{"compound": "ScTi4N6", "space_group": "Cmcm", "system": "(1 5 4) slab", "method": "DFT-r2SCAN", "WF [eV]": 3.1}
{"compound": "CsMn2P2", "space_group": "I4/mmm", "system": "(001) surface", "method": "DFT-r2SCAN", "WF [eV]": 1.2}
{"compound": "TaNi2Al5", "space_group": "I4/mmm", "system": "(1 1 4) slab, no spin", "method": "DFT-r2SCAN", "WF [eV]": 4.7}
{"compound": "TiCoB3", "space_group": "Cmcm", "system": "(131) surface, no spin", "method": "DFT-r2SCAN", "WF [eV]": 4.8}
{"compound": "ThMoSi2", "space_group": "Pnma", "system": "(0 1 1) slab", "method": "r²SCAN+rVV10", "WF [eV]": 3.2}
{"compound": "Y5Pb3", "space_group": "P6_3/mcm", "system": "(10-10) slab", "method": "DFT-r2SCAN", "WF [eV]": 4.4}
{"compound": "W3Mo", "space_group": "Fm-3m", "system": "(331) surface", "method": "DFT-r2SCAN", "WF [eV]": 4.4}
{"compound": "LaIrSi", "space_group": "P213", "system": "(210) surface", "method": "DFT-r2SCAN", "WF [eV]": 3.6}
{"compound": "La4Ir", "space_group": "I4_1/amd", "system": "(1 0 1) slab", "method": "DFT-r2SCAN", "WF [eV]": 2.8}
{"compound": "ScTa4C4", "space_group": "I4/m", "system": "(310) surface", "method": "DFT-r2SCAN", "WF [eV]": 3.6}
{"compound": "CaCr4C4", "space_group": "I4/m", "system": "(110) surface", "method": "DFT-r2SCAN", "WF [eV]": 2.1}
{"compound": "Ag8Zn2Ga", "space_group": "C2/m", "system": "(1 1 1) slab", "method": "DFT-r2SCAN", "WF [eV]": 4.3}
{"compound": "Zr3SbN", "space_group": "Cmcm", "system": "(1 3 1) slab", "method": "DFT-r2SCAN", "WF [eV]": 3.6}
{"compound": "Hf2TiN", "space_group": "Immm", "system": "(1 0 3) slab", "method": "r²SCAN+rVV10", "WF [eV]": 3.9}
{"compound": "Ti3InC4", "space_group": "Pm-3m", "system": "(2 1 1) slab", "method": "DFT-r2SCAN", "WF [eV]": 3.9}
{"compound": "IrB2 (iridium diboride)", "space_group": "C2/m", "system": "(2 0 -1) slab", "method": "DFT-r2SCAN", "WF [eV]": 4.5}
{"compound": "HfMoN", "space_group": "P4/nmm", "system": "(001) surface", "method": "r²SCAN+rVV10", "WF [eV]": 3.0}
{"compound": "Nb4NiGa", "space_group": "P4/mcc", "system": "(2 0 1) slab, no spin", "method": "DFT-r2SCAN", "WF [eV]": 4.0}
{"compound": "BaGe6", "space_group": "Cmcm", "system": "(100) surface", "method": "DFT-r2SCAN", "WF [eV]": 3.7}
{"compound": "Ni3Cu4Zn", "space_group": "P4/mmm", "system": "(2 0 1) slab, no spin", "method": "DFT-r2SCAN", "WF [eV]": 4.9}
{"compound": "TaVW", "space_group": "I4mm", "system": "(1 1 0) slab", "method": "DFT-r2SCAN", "WF [eV]": 4.8}
{"compound": "Zr5NiSb3", "space_group": "P63/mcm", "system": "(21-30) surface, no spin", "method": "DFT-r2SCAN", "WF [eV]": 4.0}
{"compound": "Sr2Pd2Sb", "space_group": "C2/c", "system": "(3 1 -1) slab", "method": "r²SCAN+rVV10", "WF [eV]": 3.3}
{"compound": "TaBe", "space_group": "Cmcm", "system": "(0 2 1) slab", "method": "DFT-r2SCAN", "WF [eV]": 5.0}
{"compound": "Al2Hf5N3", "space_group": "R-3m", "system": "(01-12) slab", "method": "DFT-r2SCAN", "WF [eV]": 3.5}
{"compound": "Sb3Se2", "space_group": "R-3m", "system": "(10-14) slab", "method": "r²SCAN+rVV10", "WF [eV]": 4.8}
{"compound": "Zn3Bi4Sb2", "space_group": "P-1", "system": "(0 1 0) slab", "method": "DFT-PBEsol", "WF [eV]": 4.1}
{"compound": "Cr2AlB2", "space_group": "Cmmm", "system": "(0 4 1) slab", "method": "DFT-r2SCAN", "WF [eV]": 4.7}
{"compound": "Ta5Mo", "space_group": "P4/mmm", "system": "(1 0 3) slab", "method": "DFT-r2SCAN", "WF [eV]": 4.8}
{"compound": "Ag3In2", "space_group": "P-3m1", "system": "(11-20) slab", "method": "DFT-r2SCAN", "WF [eV]": 4.2}
{"compound": "TbNi3Cu2", "space_group": "P6/mmm", "system": "(21-30) slab, no spin", "method": "DFT-r2SCAN", "WF [eV]": 3.8}
{"compound": "Nb2Mo", "space_group": "I4/mmm", "system": "(1 0 5) slab", "method": "DFT-r2SCAN", "WF [eV]": 4.2}